Crystal & Space group & System & Theory & Mean density of states in a window of roughly ±0.4 eV centred on E_F [states/eV per atom] \\
\hline
NiSi & Pmmn & Fe substituting for Ni, 1 in 16 & r²SCAN+rVV10 & 0.236 \\